Calculated properties

According to rev-vdW-DF2, formation of cyclo[CH(SiH)CHCHCHCH]* and H* from cyclo[CH(SiH2)CHCHCHCH]* on the CoSi2(110) facet with Co/Si termination (remark: the saddle has no imaginary mode on a rigid slab) has a r(Si···H) of the scissile bond in the transition structure of 2.52 Å, a q_ads(TS), net Bader charge of -1.22 e and a zero-point energy correction to the forward activation energy of -0.07 eV.

According to rev-vdW-DF2, SiH3(ads) → SiH2(ads) + H(ads) on the Mo(111) surface has a r(Si···H) of the scissile bond in the transition structure of 1.83 Å, a ν‡ (magnitude of the imaginary frequency, fixed slab) of 596 cm-1, a q_ads(TS), net Bader charge of -0.77 e and a zero-point energy correction to the forward activation energy of -0.06 eV.

At the rev-vdW-DF2 level, the decomposition of adsorbed SiHF3 to adsorbed SiF3 and adsorbed H on the silicon-terminated (10-11) face of hexagonal MoSi2 (remark: the saddle is mainly another motion than the bond's breaking) shows a r(Si···H) of the scissile bond in the transition structure of 1.50 Å, a ν‡ (magnitude of the imaginary frequency, fixed slab) of 53 cm-1, a q_ads(TS), net Bader charge of -0.09 e and a zero-point energy correction to the forward activation energy of -0.03 eV.

At the rev-vdW-DF2 level, the formation of SiH3* and HF* from SiH4* and F* on the Si-terminated (021) surface of C49-TiSi2 (lattice constants a < c < b) (remark: a lower path, on which other bonds change too, may exist) shows a r(Si···H) of the scissile bond in the transition structure of 1.81 Å, a H-F bond length in the transition state (forming bond) of 1.31 Å, a ν‡ (magnitude of the imaginary frequency, fixed slab) of 755 cm-1, a q_ads(TS), net Bader charge of -0.55 e and a zero-point energy correction to the forward activation energy of -0.11 eV.

According to rev-vdW-DF2, the reaction SiH3OCH(CH2N(CH3)2)(CH3)* → SiH2OCH(CH2N(CH3)2)(CH3)* + H* on Ni/Si-terminated NiSi(010) (axes b < a < c) (remark: it probably has a faster way to split) has a r(Si···H) of the scissile bond in the transition structure of 2.06 Å, a ν‡ (magnitude of the imaginary frequency, fixed slab) of 369 cm-1, a q_ads(TS), net Bader charge of -0.27 e and a zero-point energy correction to the forward activation energy of -0.04 eV.